Computed values

Crystal	Space group	System	Theory	Remark	Result
WMoO6	P4cc	+1% biaxial strain in the (001) plane, other dimensions held	DFT (LDA)	doubtful: the result may have an error that comes from the set-up or the analysis	mean electron effective mass 0.22 m_e
Si3Ge2Sn	P3m1	+1% biaxial strain in the (0001) plane	GFN1-xTB (tight binding)	-	lowest optical phonon at the zone centre (negative if imaginary) 39.14 cm⁻¹